First-principles data

LaTc4Ge2 [Cmmm]; r²SCAN; number of 5d electrons per lanthanum atom in filled states 2.2; E_F-referenced center of mass of the occupied La 5d partial DOS -2.41 eV; number of 4f electrons per lanthanum atom in filled states 0.2; E_F-referenced center of mass of the occupied La 4f partial DOS -1.50 eV; number of 4d electrons per technetium atom in filled states 6.0; E_F-referenced center of mass of the occupied Tc 4d partial DOS -2.64 eV